Computed values

the SrMgO$_{2}$(001) surface [Pnma] (16.3 Å film) was studied in PBE0@PBE, where its electron affinity equals 2.01 eV.

The (110) surface of zinc-blende HfC [F-43m] (7.1 Å film) was studied in DFT-LDA, where its electron affinity equals 2.94 eV.

the GeSi$_{3}$(100) surface [Pmn2$_{1}$] (7.8 Å film, hydrogen-capped) was studied in HSE06@PBE, where its electron affinity equals 2.81 eV.

Within PBE0@PBE, the (11-20) surface of In2GaP3 [P3m1] (6.1 Å film) is found to have an electron affinity of 4.19 eV.

Within GGA-PBEsol, the (0001) surface of InGaO3 [R-3] (9.4 Å film) is found to have an electron affinity of 4.51 eV.

Within GGA-PBEsol, the (001) surface of HfGeO4 [I41/a] (7.9 Å film) is found to have an electron affinity of 4.08 eV.

Within HSE06@PBE, the (110) surface of chalcopyrite LiInTe2 [I-42d] (13.8 Å film) is found to have an electron affinity of 3.76 eV.

Within DFT-LDA, the (100) surface of Ga5P2As3 [Imm2] (3.9 Å film) (remark: doubtful: the k-points may have missed a band edge, or a crossing of bands) is found to have an electron affinity of 3.77 eV.

Within GGA-PBE, a (110)-oriented film of InAs (about 9 Å thick) is found to have an electron affinity of 4.02 eV.

the O3-LiMoO$_{2}$(11$\bar{2}$0) surface (5.5 Å film) was studied in GGA-PBEsol, where its electron affinity equals 3.01 eV.

Within rev-vdW-DF2, a freestanding sheet of SnGeSe$_{2}$ [Pmc2$_{1}$] (2 layers) (remark: doubtful) is found to have an electron affinity of 4.17 eV.

Within GGA-PBE, the Hg$_{2}$ZnTe$_{3}$(010) surface [Imm2] (13.8 Å film) is found to have an electron affinity of 4.46 eV.